Relaxed structures from a DFT study of the gas-phase abstraction Si(OCH3)4 + O → Si(OCH2)(OCH3)3 + OH

They can include metastable forms and fragments. Learned potentials proposed many of the starting structures.

The products' complex (4 C, 12 H, 5 O and 1 Si atoms, triplet), relaxed in ωB97X-D3(BJ):
22
pbc="F F F"
C 2.642 1.521 -0.059
H 2.454 1.928 0.947
H 3.718 1.323 -0.172
H 2.339 2.269 -0.81
O 1.944 0.297 -0.252
Si 0.34 0.148 -0.075
O -0.505 0.893 -1.287
C -0.938 0.28 -2.417
H -0.413 -0.621 -2.753
H -1.447 0.936 -3.129
H -2.366 -0.992 -1.263
O -0.076 0.862 1.32
C -1.434 1.061 1.705
H -1.884 1.878 1.118
H -1.45 1.333 2.77
H -2.034 0.15 1.551
O -0.058 -1.421 -0.189
C 0.425 -2.415 0.706
H -0.076 -3.364 0.465
H 1.514 -2.543 0.595
H 0.2 -2.149 1.752
O -2.897 -1.372 -0.523

The reactants' complex (4 C, 12 H, 5 O and 1 Si atoms, triplet), relaxed in ωB97X-D3(BJ):
22
pbc="F F F"
C 2.181 1.411 -0.986
H 2.324 1.998 -0.065
H 3.161 1.231 -1.453
H 1.56 1.998 -1.685
O 1.585 0.154 -0.702
Si 0.114 0.027 -0.015
O -1.101 0.499 -0.995
C -1.34 -0.128 -2.248
H -0.46 -0.042 -2.907
H -2.193 0.374 -2.728
H -1.583 -1.195 -2.115
O 0.102 0.988 1.296
C -1.065 1.258 2.059
H -1.853 1.705 1.431
H -0.798 1.967 2.857
H -1.464 0.338 2.516
O -0.129 -1.55 0.323
C 0.788 -2.311 1.094
H 1.77 -2.366 0.596
H 0.924 -1.873 2.098
H 0.385 -3.329 1.205
O -2.908 -1.157 0.423
